Ba3HfSn2O9 (Cmmm, orthorhombic) | SevenNet-l3i5 (machine-learned potential) | E_f -2.6 eV/atom